DFT results

BiSbTe4Tl2 (#12) was studied in PET-OMat-S (machine-learned potential) (remark: without LO-TO splitting), where its top zone-centre optical mode equals 122 cm⁻¹.